## Sr3CaSn4O12 (space group Pm)
DFT (r2SCAN) results
Raman shift of the strongest line: 292 cm-1
strongest Raman peak area as % of total spectral area: 26
Raman efficiency (strongest line): 38 ×10⁻⁹ per cm per sr
total Raman scattering efficiency: 150 ×10⁻⁹ per cm per sr
average high-frequency dielectric constant ε_∞: 3.98

## HgIn4P4S (space group R3m)
r²SCAN+rVV10 and r²SCAN results
Raman shift of the strongest line: 167 cm-1
strongest Raman peak area as % of total spectral area: 39
Raman efficiency (strongest line): 2100 ×10⁻⁹ per cm per sr
total Raman scattering efficiency: 5500 ×10⁻⁹ per cm per sr
average high-frequency dielectric constant ε_∞: 9.48

## Ba3HfSn2O9 (space group P-3m1)
DFT (r2SCAN) results
Raman shift of the strongest line: 783 cm-1
strongest Raman peak area as % of total spectral area: 47
Raman efficiency (strongest line): 40 ×10⁻⁹ per cm per sr
total Raman scattering efficiency: 85 ×10⁻⁹ per cm per sr
average high-frequency dielectric constant ε_∞: 4.24

## Ag3(SeO4)F (space group P-43m)
DFT (r2SCAN) results
Raman shift of the strongest line: 791 cm-1
strongest Raman peak area as % of total spectral area: 65
Raman efficiency (strongest line): 2500 ×10⁻⁹ per cm per sr
total Raman scattering efficiency: 3900 ×10⁻⁹ per cm per sr
average high-frequency dielectric constant ε_∞: 3.99